With spin-polarised G0W0@r²SCAN, we obtain for rhombohedral Al3 Cr1 O6 in R3 (start: r²SCAN) an energy of the lowest unoccupied d state above the CBM (G0W0 from r2SCAN) of 0.00 eV.
With spin-polarised G0W0@r²SCAN, we obtain for cubic Mg3 O4 V1 in Pm-3m (start: r²SCAN) an energy of the lowest unoccupied d state above the CBM (G0W0 from r2SCAN) of 1.85 eV.